{"formula": "BiSbTe3", "sg": "P2/m", "case": "substitutional Zr on the Sb site, an ordered alloy", "xc": "HSE06", "shortest Zr–Te bond length, q = +1 [Å]": 2.92, "magnitude of the Zr displacement from its lattice site for defect charge +1 [Å]": 0.16}